Computed values

At the HSE06 + one-dimensional multiphonon theory level, the V_O–Si_Hf center in monoclinic hafnium dioxide [P21/c] (3-fold Hf-coordinated O site, mean distance 2.08 Å, total magnetic moment 1 μB for q = -1 and 0 μB for q = -2) (remark: such values missed their lab check badly, and real capture can be far faster) shows an electron capture cross section by direct multiphonon emission at 300 K for the defect in charge state -1 of 1.9e-17 cm², an electron capture cross section by direct multiphonon emission at 150 K for the defect in charge state -1 of 5e-18 cm², an electron capture cross section by direct multiphonon emission at 450 K for the defect in charge state -1 of 3.4e-17 cm², a direct multiphonon rate coefficient for electron capture at T = 300 K into the defect with initial charge q = -1 of 1.8e-10 cm³/s and a thermal activation energy of σ_n near 300 K, electron capture at q = -1 of 0.04 eV. At the HISS + one-dimensional multiphonon theory with HSE06 coupling level, the point defect N_i in monoclinic zirconium oxide [P21/c] (overall spin moment 1 μB when the defect charge is 0, 0 μB when it is -1, metastable arrangement when it is 0) (remark: one charge is never the lowest (negative U); the host also self-traps holes; other routes probably dominate; depends on where the coupling is taken; such values missed their lab check badly, and real capture can be far faster) shows a direct MPE hole capture cross section at 300 K (initial charge -1) of 5.4e-18 cm². At the HSE06 + one-dimensional multiphonon theory level, the V_Zn–Mg_Zn center in monoclinic indium gallium zinc oxide [P2/m] (ordered cations, spin moment of 1 μB in the -1 charge state and 0 μB in the -2 charge state) (remark: one charge is never the lowest (negative U); the carrier changes its orbital on the way; such values missed their lab check badly, and real capture can be far faster) shows an electron capture cross section by direct multiphonon emission at 300 K for the defect in charge state -1 of 7.5e-19 cm², an electron capture cross section by direct multiphonon emission at 150 K for the defect in charge state -1 of 1.5e-19 cm², an electron capture cross section by direct multiphonon emission at 450 K for the defect in charge state -1 of 1.5e-18 cm², a direct multiphonon rate coefficient for electron capture at T = 300 K into the defect with initial charge q = -1 of 1.7e-11 cm³/s and a thermal activation energy of σ_n near 300 K, electron capture at q = -1 of 0.05 eV. According to DD-r²SCAN + one-dimensional multiphonon theory with HSE06 coupling, the Li_i–Au_Si center in elemental silicon (μ_tot(q = +1) = 3 μB, μ_tot(q = 0) = 2 μB) (remark: the spin is unsure; such values missed their lab check badly, and real capture can be far faster) has a direct MPE hole capture cross section at 300 K (initial charge 0) of 3.4e-15 cm². According to r²SCAN + one-dimensional multiphonon theory with HSE06 coupling, Zr on Ga's site in zinc-blende GaP [F-43m] (net spin 1 μB at charge 0 and 2 μB at charge -1) (remark: other routes probably dominate; such values missed their lab check badly, and real capture can be far faster) has an electron capture cross section by direct multiphonon emission at 300 K for the defect in charge state 0 of 1.9e-16 cm². According to DD-r²SCAN + one-dimensional multiphonon theory with HSE06 coupling, the F_i–P_N center in gallium mononitride (overall spin moment 1 μB when the defect charge is +2, 0 μB when it is +1, metastable arrangement when it is +1) (remark: it has rearranged away from the named sites; one charge is never the lowest (negative U); depends on where the coupling is taken; such values missed their lab check badly, and real capture can be far faster) has a direct MPE hole capture cross section at 300 K (initial charge +1) of 5.4e-22 cm². At the r²SCAN + one-dimensional multiphonon theory with HSE06 coupling level, Ag on Si's site in α-quartz SiO2 [P3221] (net spin 1 μB at charge 0 and 0 μB at charge -1) (remark: a lower electronic state was found; from an extrapolated curve; near or past the s-wave limit, so it only shows fast capture; depends on where the coupling is taken; such values missed their lab check badly, and real capture can be far faster) shows a direct MPE hole capture cross section at 300 K (initial charge -1) of 6.9e-13 cm². At the HSE06 + one-dimensional multiphonon theory level, the H_i–C_N center in β-trisilicon tetranitride [P63/m] (N site with 3 Si ligands, mean bond length 1.74 Å, net spin moment 1 μB when the charge is -1 and 0 μB when it is -2, metastable geometry at charge -1) (remark: one charge is never the lowest (negative U); the pair isn't bound at some charges; one vibration describes it poorly; such values missed their lab check badly, and real capture can be far faster) shows an electron capture cross section by direct multiphonon emission at 300 K for the defect in charge state -1 of 2.2e-18 cm², an electron capture cross section by direct multiphonon emission at 150 K for the defect in charge state -1 of 3.3e-19 cm², an electron capture cross section by direct multiphonon emission at 450 K for the defect in charge state -1 of 5.6e-18 cm², a direct multiphonon rate coefficient for electron capture at T = 300 K into the defect with initial charge q = -1 of 3.1e-11 cm³/s and a thermal activation energy of σ_n near 300 K, electron capture at q = -1 of 0.06 eV. At the HISS + one-dimensional multiphonon theory with HSE06 coupling level, the P_Si–P_C center in 4H-carborundum [P63mc] (hk configuration, C(h) and Si(k) sites, total magnetic moment 0 μ_B for q = +2 and 1 μ_B for q = +1) (remark: one charge is never the lowest (negative U); the pair isn't bound at some charges; from an extrapolated curve; near or past the s-wave limit, so it only shows fast capture; such values missed their lab check badly, and real capture can be far faster) shows an electron capture cross section by direct multiphonon emission at 300 K for the defect in charge state +2 of 3e-13 cm². At the HISS + one-dimensional multiphonon theory with HSE06 coupling level, the point defect V_Al in θ-aluminium oxide (Al site with 4 O ligands, mean bond length 1.77 Å, net spin moment 2 μB when the charge is -1 and 1 μB when it is -2, metastable geometry at charge -2) (remark: from an extrapolated curve; other routes probably dominate; such values missed their lab check badly, and real capture can be far faster) shows a direct MPE hole capture cross section at 300 K (initial charge -2) of 8.7e-17 cm². At the HISS + one-dimensional multiphonon theory with HSE06 coupling level, the H_i–W_Hf center in ordered Hf0.5Zr0.5O2 [Pc] (overall spin moment 2 μB when the defect charge is +1, 1 μB when it is 0, metastable arrangement when it is +1) (remark: a lower electronic state was found; one vibration describes it poorly; near or past the s-wave limit, so it only shows fast capture; such values missed their lab check badly, and real capture can be far faster) shows an electron capture cross section by direct multiphonon emission at 300 K for the defect in charge state +1 of 3.3e-13 cm². At the DD-r²SCAN + one-dimensional multiphonon theory with HSE06 coupling level, the V_In–N_O center in bixbyite indium sesquioxide (6-fold O-coordinated In site, mean distance 2.19 Å, total magnetic moment 1 μB for q = +3 and 0 μB for q = +2) (remark: it has rearranged away from the named sites; one charge is never the lowest (negative U); the same atoms are lower as another defect; other routes probably dominate; such values missed their lab check badly, and real capture can be far faster) shows an electron capture cross section by direct multiphonon emission at 300 K for the defect in charge state +3 of 2.4e-19 cm². At the HISS + one-dimensional multiphonon theory with HSE06 coupling level, the V_N–Si_Al center in aluminium nitride (overall spin moment 1 μB when the defect charge is -1, 0 μB when it is -2, metastable arrangement when it is -1) (remark: one charge is never the lowest (negative U); such values missed their lab check badly, and real capture can be far faster) shows an electron capture cross section by direct multiphonon emission at 300 K for the defect in charge state -1 of 4.4e-19 cm². According to HSE06 + one-dimensional multiphonon theory, the point defect N_O in rutile tin(IV) oxide (μ_tot(q = +3) = 2 μB, μ_tot(q = +2) = 1 μB) (remark: it has rearranged away from the named sites; one charge is never the lowest (negative U); the repulsion is overstated; such values missed their lab check badly, and real capture can be far faster) has a direct MPE hole capture cross section at 300 K (initial charge +2) of 2.6e-22 cm², a direct MPE hole capture cross section at 150 K (initial charge +2) of 1.3e-24 cm², a direct MPE hole capture cross section at 450 K (initial charge +2) of 3.3e-21 cm², a hole capture coefficient C_p at 300 K by direct multiphonon capture, initial charge state +2 of 2.5e-15 cm³/s and a local Arrhenius activation energy of the cross-section for capturing a hole at charge +2, near 300 K of 0.18 eV. According to HSE06 + one-dimensional multiphonon theory, the point defect Zn_Ti in anatase titanium(IV) oxide [I41/amd] (μ_tot(q = +2) = 2 μB, μ_tot(q = +1) = 1 μB) (remark: the same atoms are lower as another defect; the carrier changes its orbital on the way; from an extrapolated curve; other routes probably dominate; such values missed their lab check badly, and real capture can be far faster) has an electron capture cross section by direct multiphonon emission at 300 K for the defect in charge state +2 of 1.2e-21 cm², an electron capture cross section by direct multiphonon emission at 150 K for the defect in charge state +2 of 3e-22 cm², an electron capture cross section by direct multiphonon emission at 450 K for the defect in charge state +2 of 5.8e-21 cm², a direct multiphonon rate coefficient for electron capture at T = 300 K into the defect with initial charge q = +2 of 1.5e-14 cm³/s and a thermal activation energy of σ_n near 300 K, electron capture at q = +2 of 0.09 eV. According to DD-r²SCAN + one-dimensional multiphonon theory with HSE06 coupling, the point defect N_O in C-type yttrium(III) oxide (μ_tot(q = +2) = 1 μB, μ_tot(q = +1) = 0 μB) (remark: one charge is never the lowest (negative U); the spin is unsure; the host also self-traps holes; such values missed their lab check badly, and real capture can be far faster) has a direct MPE hole capture cross section at 300 K (initial charge +1) of 1.4e-23 cm². At the HISS + one-dimensional multiphonon theory with HSE06 coupling level, Au on Ga's site in β-Ga2O3 [C2/m] (on the Ga site with 6 O neighbours at a mean 2.00 Å, net spin 1 μB at charge +1 and 0 μB at charge 0) (remark: from an extrapolated curve; other routes probably dominate; depends on where the coupling is taken; such values missed their lab check badly, and real capture can be far faster) shows an electron capture cross section by direct multiphonon emission at 300 K for the defect in charge state +1 of 1.8e-19 cm². At the r²SCAN + one-dimensional multiphonon theory with HSE06 coupling level, Tc on In's site in zinc-blende InP [F-43m] (net spin 1 μB at charge +1 and 0 μB at charge 0) (remark: other routes probably dominate; depends on where the coupling is taken; such values missed their lab check badly, and real capture can be far faster) shows a direct MPE hole capture cross section at 300 K (initial charge 0) of 4.2e-19 cm². According to HISS + one-dimensional multiphonon theory with HSE06 coupling, the point defect Pt_Mg in magnesium monoxide (μ_tot(q = +2) = 0 μB, μ_tot(q = +1) = 1 μB) (remark: the carrier changes its orbital on the way; from an extrapolated curve; other routes probably dominate; such values missed their lab check badly, and real capture can be far faster) has an electron capture cross section by direct multiphonon emission at 300 K for the defect in charge state +2 of 6.3e-20 cm². According to r²SCAN + one-dimensional multiphonon theory with HSE06 coupling, the point defect C_i in gallium monoarsenide (overall spin moment 1 μB when the defect charge is +1, 2 μB when it is 0, metastable arrangement when it is +1) (remark: the spin is unsure; such values missed their lab check badly, and real capture can be far faster) has a direct MPE hole capture cross section at 300 K (initial charge 0) of 4.4e-15 cm². At the DD-r²SCAN + one-dimensional multiphonon theory with HSE06 coupling level, the point defect Mo_Ti in antiferrodistortive strontium titanium oxide (μ_tot(q = +2) = 0 μB, μ_tot(q = +1) = 1 μB) (remark: the carrier changes its orbital on the way; depends on the cell's size; may include a distortion of the host itself; from an extrapolated curve; such values missed their lab check badly, and real capture can be far faster) shows an electron capture cross section by direct multiphonon emission at 300 K for the defect in charge state +2 of 3.6e-14 cm². At the DD-r²SCAN + one-dimensional multiphonon theory with HSE06 coupling level, the point defect As_O in zinc monoxide (μ_tot(q = +1) = 2 μB, μ_tot(q = 0) = 1 μB) (remark: the carrier changes its orbital on the way; from an extrapolated curve; other routes probably dominate; such values missed their lab check badly, and real capture can be far faster) shows an electron capture cross section by direct multiphonon emission at 300 K for the defect in charge state +1 of 1e-18 cm².